{"formula": "La2Ni3CuSi4", "sg": "P-4m2", "xc": "r²SCAN", "interband imaginary permittivity ε″ at 3 eV": 11, "interband imaginary permittivity ε″ at 5 eV": 10}
{"formula": "orthorhombic Y₂NiPt", "sg": "Amm2, #38", "xc": "r²SCAN", "interband imaginary permittivity ε″ at 0.5 eV": 33, "interband imaginary permittivity ε″ at 0.75 eV": 32, "interband imaginary permittivity ε″ at 1 eV": 26, "interband imaginary permittivity ε″ at 1.25 eV": 29, "interband imaginary permittivity ε″ at 1.5 eV": 26, "interband imaginary permittivity ε″ at 2 eV": 18}